Computed values

## bilayer of GaSe-type Ga2SSe (Se-Ga-Ga-S from the bottom) on H-MoTe2 in AbA CbbC stacking, stacking sequence read from the bottom up, capital letters denote anions, lattice-matched by strain
r2SCAN+rVV10 results
remark: not checked against measurements
energy relative to AbA BaaB stacking: 15.59 meV per unit cell
interlayer spacing between the facing atomic planes: 3.522 Å
electrostatic potential step (vacuum above minus below): -153.1 mV
interlayer shear mode of rigid layers: 11.1 cm-1
interlayer breathing mode of rigid layers: 23.3 cm-1
electron transfer from the lower layer to the upper: -1.37 ×10¹² cm⁻²